Relaxed structures from a DFT study of F on N's site at the threading edge (a-type) dislocation in GaN (P63mc)

They can include metastable forms and reference structures, such as a clean host or a free molecule. Learned potentials proposed many of the starting structures, and made any amorphous part.

The defect in the dipole's cell (FGa340N339), relaxed in r2SCAN:
680
Lattice="27.1075 0 -0.0001 1.6682 27.6389 -0.0003 0 0 10.3674" pbc="T T T"
Ga 16.045 0.337 0
Ga 26.218 0.358 0.001
Ga 2.522 0.547 0.001
Ga 5.916 0.702 0
Ga 9.272 0.7 -0.001
Ga 7.601 3.469 -0.001
Ga 21.159 8.369 -0.001
Ga 24.292 8.398 0
Ga 27.401 8.517 0
Ga 22.708 11.146 0.002
Ga 19.637 11.172 0.001
Ga 25.765 11.242 0.002
Ga 21.178 13.906 -0.001
Ga 18.161 14.048 -0.001
Ga 24.222 13.956 0.004
Ga 27.212 14.18 0
Ga 22.708 16.617 0.001
Ga 25.657 16.897 0
Ga 1.524 17.164 0.001
Ga 13.765 17.239 -0.001
Ga 4.561 17.336 0.001
Ga 7.641 17.405 -0.001
Ga 10.722 17.37 -0.001
Ga 26.976 19.876 0.003
Ga 15.414 19.97 -0.001
Ga 2.944 20.05 0.003
Ga 6.066 20.149 0.001
Ga 12.328 20.104 0
Ga 9.203 20.166 0
Ga 4.381 22.844 -0.001
Ga 7.618 22.909 -0.001
Ga 22.793 25.012 0.007
Ga 19.283 25.225 0.005
Ga 26.289 25.258 0.004
Ga 2.588 25.453 0.001
Ga 5.94 25.593 0
Ga 9.251 25.637 -0.001
Ga 20.415 22.524 0.073
Ga 21.248 19.115 0.365
N 18.034 8.437 1.948
N 21.159 8.375 1.948
N 24.293 8.404 1.948
N 27.402 8.53 1.947
N 14.944 8.585 1.945
N 3.331 8.751 1.938
N 11.93 8.802 1.934
N 6.157 9.157 1.89
N 9.114 9.191 1.885
N 19.642 11.187 1.941
N 22.705 11.16 1.942
N 16.613 11.336 1.941
N 25.753 11.263 1.942
N 1.648 11.475 1.939
N 13.623 11.548 1.938
N 4.582 11.785 1.923
N 10.689 11.826 1.921
N 7.632 11.926 1.917
N 21.182 13.924 1.932
N 24.202 13.99 1.937
N 18.182 14.081 1.937
N 27.188 14.205 1.939
N 15.205 14.307 1.939
N 3.051 14.472 1.936
N 12.227 14.527 1.934
N 6.094 14.63 1.932
N 9.179 14.647 1.931
N 22.675 16.677 1.924
N 19.732 16.776 1.924
N 25.631 16.915 1.934
N 16.784 17.063 1.938
N 1.503 17.184 1.941
N 4.549 17.349 1.94
N 13.781 17.259 1.939
N 7.638 17.414 1.94
N 10.729 17.383 1.939
N 23.944 19.581 1.91
N 18.514 19.783 1.94
N 26.949 19.883 1.947
N 15.438 19.978 1.942
N 2.935 20.055 1.946
N 12.336 20.109 1.945
N 6.063 20.15 1.946
N 9.205 20.168 1.946
N 20.539 22.373 1.904
N 25.017 22.499 1.925
N 17.307 22.606 1.942
N 28.263 22.697 1.947
N 14.068 22.785 1.95
N 19.445 0.137 1.967
N 22.795 0.141 1.968
N 16.05 0.301 1.964
N 26.219 0.323 1.964
N 2.522 0.514 1.964
N 12.655 0.503 1.963
N 5.915 0.681 1.969
N 9.271 0.68 1.968
N 17.819 2.914 1.961
N 21.129 2.863 1.961
N 24.448 2.908 1.962
N 0.722 3.061 1.962
N 14.459 3.069 1.961
N 4.141 3.26 1.967
N 11.054 3.275 1.966
N 7.6 3.46 1.98
N 19.518 5.619 1.956
N 22.768 5.609 1.957
N 16.256 5.709 1.958
N 26.041 5.682 1.959
N 2.264 5.845 1.962
N 12.943 5.88 1.961
N 5.684 6.118 1.973
N 9.531 6.157 1.972
N 4.388 22.832 1.952
N 7.618 22.899 1.953
N 10.843 22.884 1.952
N 22.794 24.962 1.981
N 19.297 25.169 1.966
N 26.299 25.225 1.967
N 2.594 25.425 1.961
N 15.897 25.38 1.957
N 5.941 25.572 1.961
N 9.25 25.619 1.961
N 12.555 25.552 1.959
Ga 19.465 1.995 2.59
Ga 22.79 1.999 2.59
Ga 16.105 2.141 2.591
Ga 26.171 2.158 2.593
Ga 2.471 2.349 2.595
Ga 12.715 2.343 2.593
Ga 5.9 2.536 2.598
Ga 9.299 2.538 2.597
Ga 21.139 4.707 2.591
Ga 17.866 4.759 2.59
Ga 24.418 4.752 2.591
Ga 0.636 4.893 2.592
Ga 14.558 4.905 2.59
Ga 4.03 5.092 2.598
Ga 11.175 5.111 2.595
Ga 7.595 5.321 2.634
Ga 22.735 7.449 2.593
Ga 16.437 7.548 2.592
Ga 19.577 7.459 2.593
Ga 25.89 7.519 2.594
Ga 1.903 7.665 2.595
Ga 13.343 7.701 2.592
Ga 4.929 7.878 2.594
Ga 10.339 7.912 2.591
Ga 21.166 10.207 2.594
Ga 24.258 10.237 2.595
Ga 18.084 10.273 2.594
Ga 15.047 10.427 2.591
Ga 27.321 10.367 2.594
Ga 3.221 10.588 2.589
Ga 12.056 10.641 2.587
Ga 6.14 10.949 2.587
Ga 9.139 10.976 2.586
Ga 19.641 13.009 2.594
Ga 22.709 12.978 2.595
Ga 25.756 13.09 2.594
Ga 16.625 13.172 2.591
Ga 1.647 13.313 2.59
Ga 13.645 13.391 2.587
Ga 4.613 13.596 2.591
Ga 10.673 13.635 2.589
Ga 7.641 13.722 2.589
Ga 21.176 15.716 2.6
Ga 24.221 15.798 2.602
Ga 18.172 15.904 2.597
Ga 27.203 16.037 2.592
Ga 15.217 16.152 2.588
Ga 3.072 16.298 2.592
Ga 6.11 16.447 2.591
Ga 12.221 16.353 2.59
Ga 9.177 16.464 2.59
Ga 22.557 18.472 2.573
Ga 19.846 18.588 2.578
Ga 25.564 18.722 2.596
Ga 16.893 18.904 2.59
Ga 1.448 19.016 2.593
Ga 13.846 19.092 2.588
Ga 4.526 19.176 2.591
Ga 7.639 19.24 2.59
Ga 10.755 19.21 2.589
Ga 18.89 21.612 2.589
Ga 26.742 21.711 2.598
Ga 15.638 21.81 2.583
Ga 2.814 21.883 2.59
Ga 12.429 21.941 2.586
Ga 6.021 21.981 2.589
Ga 9.226 22 2.588
Ga 20.974 24.129 2.58
Ga 24.634 24.294 2.6
Ga 17.535 24.432 2.58
Ga 28.06 24.516 2.592
Ga 14.184 24.619 2.586
Ga 4.303 24.663 2.59
Ga 7.606 24.735 2.59
Ga 10.887 24.721 2.588
Ga 22.78 26.858 2.59
Ga 19.377 27.005 2.588
Ga 26.219 27.059 2.591
Ga 15.976 27.215 2.588
Ga 2.528 27.254 2.592
Ga 5.918 27.412 2.592
Ga 12.597 27.395 2.59
Ga 9.26 27.465 2.592
Ga 7.645 8.442 2.715
Ga 23.844 21.272 2.74
F 21.26 20.993 4.341
N 21.14 4.722 4.549
N 17.869 4.775 4.548
N 24.417 4.771 4.549
N 14.564 4.926 4.549
N 16.447 7.544 4.537
N 19.58 7.46 4.54
N 22.734 7.452 4.54
N 25.883 7.52 4.539
N 1.886 7.658 4.533
N 13.365 7.689 4.531
N 4.899 7.854 4.523
N 10.378 7.884 4.519
N 7.65 8.149 4.509
N 21.166 10.201 4.536
N 24.261 10.23 4.536
N 18.081 10.262 4.535
N 15.042 10.407 4.532
N 27.329 10.351 4.534
N 3.234 10.567 4.528
N 12.05 10.62 4.526
N 6.159 10.904 4.505
N 9.127 10.934 4.502
N 19.637 12.999 4.53
N 22.711 12.972 4.531
N 25.772 13.071 4.531
N 16.612 13.15 4.53
N 1.67 13.286 4.53
N 13.63 13.365 4.529
N 4.633 13.57 4.522
N 10.659 13.61 4.52
N 7.644 13.7 4.517
N 21.174 15.725 4.527
N 24.238 15.777 4.529
N 18.16 15.882 4.53
N 27.23 16.004 4.529
N 15.201 16.124 4.53
N 3.093 16.275 4.531
N 12.208 16.331 4.529
N 6.119 16.43 4.528
N 9.173 16.447 4.528
N 22.674 18.449 4.468
N 19.757 18.573 4.484
N 25.625 18.692 4.521
N 16.849 18.88 4.529
N 1.476 18.998 4.535
N 13.824 19.074 4.533
N 4.538 19.165 4.536
N 7.64 19.232 4.536
N 10.746 19.199 4.535
N 23.78 21.309 4.549
N 18.754 21.616 4.541
N 15.604 21.808 4.542
N 2.824 21.887 4.546
N 12.419 21.942 4.543
N 6.024 21.985 4.545
N 9.224 22.003 4.544
N 20.969 24.208 4.544
N 17.524 24.473 4.55
N 19.464 2.019 4.555
N 22.794 2.025 4.555
N 16.104 2.172 4.552
N 26.173 2.193 4.553
N 2.472 2.384 4.558
N 12.713 2.375 4.556
N 5.901 2.56 4.567
N 9.297 2.561 4.566
N 0.631 4.919 4.55
N 4.026 5.12 4.559
N 11.18 5.136 4.558
N 7.598 5.332 4.592
N 26.758 21.713 4.552
N 24.639 24.326 4.567
N 28.06 24.542 4.556
N 14.18 24.64 4.55
N 4.303 24.684 4.553
N 10.885 24.736 4.55
N 7.606 24.751 4.551
N 22.785 26.885 4.565
N 19.375 27.048 4.554
N 26.223 27.1 4.556
N 2.53 27.291 4.555
N 15.97 27.253 4.552
N 5.92 27.439 4.557
N 12.593 27.421 4.556
N 9.26 27.487 4.557
Ga 19.442 0.164 5.181
Ga 22.798 0.172 5.182
Ga 16.047 0.333 5.182
Ga 26.221 0.361 5.185
Ga 2.524 0.55 5.185
Ga 12.653 0.536 5.182
Ga 5.916 0.704 5.184
Ga 9.272 0.702 5.183
Ga 17.817 2.936 5.18
Ga 21.129 2.881 5.18
Ga 24.45 2.934 5.181
Ga 0.722 3.094 5.182
Ga 14.459 3.096 5.179
Ga 4.142 3.295 5.183
Ga 11.055 3.307 5.18
Ga 7.601 3.47 5.183
Ga 19.519 5.627 5.179
Ga 22.767 5.619 5.18
Ga 16.26 5.717 5.177
Ga 26.038 5.695 5.179
Ga 2.258 5.858 5.175
Ga 12.95 5.889 5.171
Ga 5.686 6.143 5.17
Ga 9.528 6.186 5.168
Ga 18.035 8.429 5.182
Ga 21.159 8.37 5.183
Ga 24.292 8.399 5.183
Ga 27.401 8.518 5.183
Ga 14.95 8.568 5.181
Ga 3.327 8.729 5.182
Ga 11.94 8.779 5.178
Ga 6.193 9.101 5.161
Ga 9.088 9.135 5.157
Ga 22.707 11.15 5.186
Ga 19.638 11.176 5.185
Ga 25.764 11.245 5.185
Ga 16.603 11.315 5.182
Ga 1.663 11.45 5.182
Ga 13.613 11.523 5.179
Ga 4.606 11.755 5.176
Ga 10.672 11.797 5.174
Ga 7.636 11.901 5.173
Ga 21.179 13.918 5.189
Ga 24.217 13.965 5.188
Ga 18.165 14.056 5.185
Ga 27.213 14.175 5.184
Ga 15.187 14.281 5.18
Ga 3.075 14.446 5.182
Ga 12.21 14.503 5.18
Ga 6.106 14.613 5.18
Ga 9.174 14.63 5.179
Ga 22.694 16.671 5.187
Ga 19.709 16.771 5.193
Ga 25.667 16.885 5.188
Ga 16.759 17.041 5.183
Ga 1.526 17.162 5.184
Ga 13.766 17.238 5.182
Ga 4.563 17.335 5.184
Ga 7.641 17.404 5.182
Ga 10.722 17.369 5.182
Ga 24.059 19.576 5.182
Ga 18.423 19.79 5.177
Ga 26.991 19.875 5.18
Ga 2.952 20.05 5.185
Ga 15.406 19.972 5.182
Ga 6.069 20.148 5.184
Ga 12.325 20.104 5.182
Ga 9.203 20.166 5.183
Ga 20.415 22.461 5.246
Ga 25.031 22.508 5.198
Ga 17.263 22.641 5.191
Ga 28.275 22.712 5.186
Ga 4.394 22.846 5.185
Ga 14.056 22.799 5.182
Ga 7.62 22.91 5.183
Ga 10.84 22.893 5.182
Ga 22.788 24.998 5.19
Ga 19.289 25.208 5.185
Ga 26.299 25.267 5.187
Ga 15.895 25.415 5.181
Ga 2.595 25.459 5.186
Ga 5.943 25.595 5.184
Ga 9.251 25.638 5.183
Ga 12.555 25.574 5.181
Ga 21.263 19.366 5.316
N 16.043 0.314 7.146
N 26.217 0.322 7.148
N 2.521 0.514 7.148
N 12.653 0.507 7.147
N 17.818 2.917 7.145
N 21.129 2.865 7.144
N 24.448 2.909 7.146
N 0.722 3.061 7.146
N 14.456 3.074 7.145
N 11.053 3.276 7.15
N 19.518 5.62 7.14
N 22.768 5.61 7.14
N 16.256 5.71 7.141
N 26.041 5.682 7.142
N 2.264 5.844 7.146
N 12.942 5.881 7.144
N 18.034 8.439 7.131
N 21.159 8.376 7.132
N 24.292 8.405 7.132
N 27.403 8.529 7.13
N 14.944 8.585 7.129
N 3.332 8.749 7.122
N 11.929 8.803 7.118
N 6.157 9.156 7.073
N 9.114 9.191 7.069
N 19.643 11.192 7.126
N 22.704 11.163 7.126
N 16.612 11.336 7.125
N 25.755 11.259 7.125
N 1.65 11.471 7.123
N 13.622 11.546 7.121
N 4.583 11.783 7.107
N 10.688 11.825 7.104
N 7.632 11.925 7.1
N 21.183 13.938 7.119
N 24.209 13.981 7.119
N 18.178 14.081 7.121
N 27.195 14.197 7.123
N 15.201 14.305 7.123
N 3.054 14.469 7.119
N 12.225 14.526 7.117
N 6.095 14.629 7.116
N 9.179 14.646 7.115
N 22.697 16.688 7.111
N 19.719 16.81 7.124
N 25.657 16.901 7.121
N 16.766 17.062 7.123
N 1.513 17.182 7.125
N 4.554 17.349 7.124
N 13.773 17.257 7.123
N 7.639 17.414 7.123
N 10.726 17.382 7.123
N 21.283 19.547 7.135
N 24.071 19.543 7.105
N 18.415 19.795 7.116
N 26.998 19.884 7.124
N 15.398 19.983 7.124
N 2.954 20.058 7.128
N 12.321 20.111 7.127
N 6.068 20.152 7.129
N 9.201 20.17 7.129
N 20.511 22.445 7.1
N 17.292 22.618 7.144
N 28.256 22.696 7.14
N 4.387 22.833 7.138
N 14.061 22.789 7.137
N 7.617 22.9 7.138
N 10.839 22.886 7.137
N 19.279 25.203 7.147
N 2.592 25.424 7.145
N 15.892 25.387 7.142
N 5.94 25.572 7.145
N 9.249 25.621 7.145
N 12.553 25.554 7.143
N 19.444 0.144 7.15
N 22.796 0.143 7.152
N 5.915 0.682 7.152
N 9.27 0.682 7.152
N 4.141 3.26 7.151
N 7.6 3.46 7.164
N 5.684 6.118 7.157
N 9.531 6.157 7.155
N 24.993 22.487 7.15
N 22.787 24.972 7.163
N 26.294 25.222 7.151
Ga 18.91 21.607 7.723
Ga 20.943 24.16 7.75
Ga 19.465 1.999 7.773
Ga 22.791 2.001 7.773
Ga 16.101 2.149 7.774
Ga 26.17 2.157 7.776
Ga 2.47 2.349 7.779
Ga 12.714 2.345 7.777
Ga 5.9 2.536 7.782
Ga 9.298 2.539 7.781
Ga 21.139 4.709 7.774
Ga 17.866 4.761 7.773
Ga 24.418 4.752 7.774
Ga 0.636 4.893 7.776
Ga 14.556 4.908 7.773
Ga 4.029 5.091 7.782
Ga 11.175 5.112 7.778
Ga 7.594 5.321 7.818
Ga 16.438 7.549 7.776
Ga 19.577 7.461 7.776
Ga 22.735 7.45 7.777
Ga 25.89 7.519 7.777
Ga 1.903 7.664 7.778
Ga 13.342 7.702 7.776
Ga 4.93 7.877 7.778
Ga 10.339 7.912 7.775
Ga 21.166 10.209 7.777
Ga 24.258 10.238 7.778
Ga 18.085 10.275 7.776
Ga 15.047 10.426 7.775
Ga 27.322 10.365 7.777
Ga 3.223 10.585 7.774
Ga 12.056 10.64 7.77
Ga 6.141 10.948 7.771
Ga 9.139 10.975 7.769
Ga 19.643 13.017 7.775
Ga 22.707 12.985 7.776
Ga 25.76 13.086 7.777
Ga 16.625 13.173 7.773
Ga 1.652 13.307 7.774
Ga 13.643 13.389 7.771
Ga 4.616 13.594 7.774
Ga 10.672 13.633 7.773
Ga 7.641 13.721 7.773
Ga 21.177 15.75 7.764
Ga 24.23 15.794 7.769
Ga 18.172 15.912 7.764
Ga 27.218 16.026 7.777
Ga 15.21 16.148 7.771
Ga 3.08 16.295 7.775
Ga 6.112 16.445 7.775
Ga 12.217 16.351 7.773
Ga 9.176 16.462 7.774
Ga 22.636 18.485 7.794
Ga 19.802 18.655 7.784
Ga 25.63 18.713 7.784
Ga 16.853 18.909 7.766
Ga 1.475 19.015 7.776
Ga 13.826 19.092 7.772
Ga 4.535 19.176 7.776
Ga 7.64 19.24 7.774
Ga 10.747 19.21 7.773
Ga 26.724 21.698 7.78
Ga 15.634 21.81 7.763
Ga 2.81 21.883 7.775
Ga 12.426 21.942 7.77
Ga 6.02 21.982 7.773
Ga 9.225 22.001 7.773
Ga 24.619 24.293 7.782
Ga 17.535 24.44 7.758
Ga 28.055 24.515 7.775
Ga 14.183 24.621 7.768
Ga 4.302 24.664 7.774
Ga 7.605 24.736 7.774
Ga 10.886 24.722 7.772
Ga 22.779 26.863 7.77
Ga 19.369 27.025 7.768
Ga 26.216 27.057 7.775
Ga 15.973 27.22 7.771
Ga 2.527 27.254 7.777
Ga 5.917 27.412 7.776
Ga 12.596 27.397 7.773
Ga 9.26 27.466 7.775
Ga 7.646 8.441 7.899
Ga 23.728 21.238 7.857
N 19.464 2.022 9.739
N 22.795 2.026 9.739
N 16.103 2.174 9.737
N 26.172 2.19 9.737
N 2.471 2.382 9.741
N 12.714 2.373 9.741
N 21.141 4.723 9.733
N 17.869 4.776 9.732
N 24.418 4.771 9.733
N 0.631 4.917 9.734
N 14.564 4.926 9.733
N 4.026 5.119 9.743
N 11.18 5.136 9.742
N 16.446 7.543 9.721
N 19.579 7.46 9.724
N 22.734 7.451 9.724
N 25.884 7.519 9.722
N 1.887 7.657 9.717
N 13.364 7.688 9.714
N 4.899 7.854 9.707
N 10.378 7.884 9.703
N 7.65 8.149 9.693
N 21.166 10.2 9.719
N 24.263 10.228 9.719
N 18.08 10.26 9.718
N 27.331 10.35 9.718
N 15.041 10.406 9.716
N 3.234 10.568 9.713
N 12.049 10.62 9.71
N 6.158 10.905 9.689
N 9.127 10.934 9.686
N 19.633 12.995 9.713
N 22.713 12.968 9.714
N 16.608 13.147 9.714
N 25.776 13.067 9.715
N 1.669 13.29 9.715
N 13.629 13.366 9.714
N 4.633 13.571 9.706
N 10.659 13.61 9.704
N 7.643 13.7 9.701
N 21.175 15.711 9.699
N 24.252 15.764 9.702
N 18.146 15.872 9.702
N 27.224 16.013 9.717
N 15.201 16.126 9.716
N 3.09 16.277 9.715
N 12.207 16.332 9.713
N 6.118 16.431 9.712
N 9.172 16.448 9.712
N 22.665 18.422 9.729
N 19.764 18.571 9.732
N 25.596 18.716 9.719
N 16.861 18.886 9.718
N 1.464 19.001 9.723
N 13.829 19.076 9.72
N 4.532 19.167 9.722
N 7.639 19.233 9.721
N 10.748 19.201 9.72
N 23.536 21.337 9.705
N 18.873 21.584 9.704
N 26.687 21.704 9.735
N 15.64 21.803 9.727
N 2.799 21.886 9.731
N 12.431 21.942 9.728
N 6.017 21.985 9.729
N 9.226 22.003 9.728
N 20.976 24.227 9.731
N 24.619 24.325 9.748
N 17.539 24.463 9.733
N 28.049 24.537 9.74
N 14.186 24.637 9.734
N 4.299 24.682 9.737
N 10.887 24.735 9.734
N 7.605 24.75 9.735
N 22.784 26.892 9.747
N 19.375 27.055 9.739
N 26.219 27.094 9.74
N 15.974 27.248 9.737
N 2.527 27.287 9.739
N 5.919 27.438 9.741
N 12.595 27.419 9.74
N 9.26 27.486 9.741
N 5.901 2.559 9.751
N 9.297 2.56 9.75
N 7.598 5.331 9.776
Ga 6.192 9.101 10.345
Ga 9.088 9.135 10.341
Ga 24.014 19.614 10.341
Ga 24.926 22.483 10.339
Ga 19.444 0.169 10.365
Ga 22.799 0.174 10.365
Ga 12.654 0.533 10.366
Ga 17.817 2.937 10.364
Ga 21.129 2.882 10.364
Ga 24.45 2.934 10.365
Ga 0.722 3.092 10.366
Ga 14.458 3.097 10.364
Ga 4.141 3.294 10.366
Ga 11.055 3.306 10.364
Ga 19.519 5.627 10.363
Ga 22.767 5.619 10.364
Ga 16.26 5.717 10.36
Ga 26.038 5.694 10.362
Ga 2.258 5.858 10.359
Ga 12.95 5.889 10.355
Ga 5.686 6.143 10.354
Ga 9.528 6.185 10.351
Ga 18.034 8.428 10.366
Ga 14.949 8.568 10.365
Ga 3.327 8.73 10.366
Ga 11.94 8.779 10.362
Ga 16.601 11.313 10.366
Ga 1.663 11.452 10.366
Ga 13.613 11.523 10.363
Ga 4.606 11.755 10.36
Ga 10.671 11.797 10.358
Ga 7.635 11.901 10.357
Ga 15.186 14.281 10.364
Ga 3.074 14.448 10.366
Ga 12.209 14.504 10.364
Ga 6.106 14.613 10.364
Ga 9.174 14.63 10.363
Ga 19.697 16.724 10.358
Ga 16.76 17.041 10.364
Ga 18.439 19.785 10.366
Ga 17.308 22.629 10.359
Ga 28.236 22.704 10.362
Ga 14.074 22.796 10.364
Ga 10.845 22.892 10.366
Ga 15.9 25.408 10.364
Ga 12.558 25.571 10.365
